At the GGA-PBEsol level, Co4GaHf3 (space group Im-3m) shows a bulk modulus B_0 of 172 GPa.

According to GGA-PBEsol, Ca2CoLa4Ni3 (space group Cm) has a bulk modulus B_0 of 42 GPa.

At the BEEF-vdW level, MgSnTe2 (space group P3m1) shows a bulk modulus B_0 of 28 GPa.

At the GGA-PBEsol level, Co4Si4TaZr (space group Cmmm) shows a bulk modulus B_0 of 216 GPa.

At the MACE-MPA-0 (machine-learned potential) level, SrCu4Ag (space group R3m) shows a bulk modulus B_0 of 57 GPa.

At the GGA-PBEsol level, Al2Ge2O8Sr (space group P-3) shows a bulk modulus B_0 of 88 GPa.

According to GGA-PBEsol, ZrHfGa6 (space group P4/mmm) has a bulk modulus B_0 of 106 GPa.

At the SevenNet-l3i5 (machine-learned potential) level, Hg4Mg2SeTe5 (space group Cm) shows a bulk modulus B_0 of 34 GPa.

According to MACE-MPA-0 (machine-learned potential), ordered V5In0.5Ga0.5 (space group C2/m) has a bulk modulus B_0 of 143 GPa.

At the PET-OMat-S (machine-learned potential) level, Pb4SSe2Te (space group R3m) shows a bulk modulus B_0 of 43 GPa.

According to PET-OMat-S (machine-learned potential), Co2MgNi2Sc (space group Imm2) has a bulk modulus B_0 of 128 GPa.

According to GGA-PBEsol, AsB5N3P (space group Imm2) has a bulk modulus B_0 of 250 GPa.